Calculated properties

We ran r2SCAN+rVV10 on the band of the rock of CH3 bonded to C (mixed with the rock of CH2 bonded to C and N; the 3rd highest in wavenumber of 3 such; 2 modes per cell) at the reacting site after the step N-H* + Hf(NEtMe)4 → N-Hf(NEtMe)3* + HNEtMe on NH₂-functionalized (101) face of α-cristobalite SiO₂ (4.9 groups/nm²) (supercell cross-section 1.6 nm²) (remark: such values missed their lab check in r2SCAN+rVV10; one of several forms of this termination; the product may have lower forms) and found that its position of the band's lowest-lying mode in the harmonic approximation is 786 cm⁻¹, its upper end of the band's harmonic frequency range is 796 cm⁻¹, its harmonic IR band position for out-of-plane polarization is 787 cm⁻¹ and its harmonic frequency for in-plane polarization is 794 cm⁻¹.
We ran r2SCAN+rVV10 on the band of the antisymmetric C-H stretch of CH3 bonded to Si (6 modes per cell) at the reacting site after the step SiMe3(NMe2) → SiMe3* + NMe2* on O/W(110) (2×1), 0.5 ML in threefold hollow sites (supercell cross-section 1.1 nm²) (remark: such values missed their lab check in r2SCAN+rVV10; the product may have lower forms) and found that its position of the band's lowest-lying mode in the harmonic approximation is 3073 cm⁻¹ and its upper end of the band's harmonic frequency range is 3133 cm⁻¹.
When the band of the skeletal bend at CH bonded to two C (mixed with the C-C stretch of CH bonded to two C; the highest in wavenumber of 3 such; 2 modes per cell) at the reacting site after the step N-H* + SiPh(OMe)3 → N-SiPh(OMe)2* + MeOH on β-Si3N4(0001) with 6.0 NH2 and 6.0 NH per nm² (1.5 nm² cell) is calculated with r2SCAN+rVV10 (remark: such values missed their lab check in r2SCAN+rVV10; the product may have lower forms), the position of the band's lowest-lying mode in the harmonic approximation is 1017 cm⁻¹ and the upper end of the band's harmonic frequency range is 1051 cm⁻¹.